Simulation summary

When ZrTi$_{2}$C$_{3}$ (P-3m1) is calculated with DFT-r2SCAN, the wavelength (dip in reflectance) is 440 nm and the reflectance (dip in reflectance) is 43 %. We ran DFT-r2SCAN on Sc$_{4}$PtCu$_{3}$ (R-3m) and found that its wavelength (dip in reflectance) is 430 nm and its reflectance (dip in reflectance) is 26 %.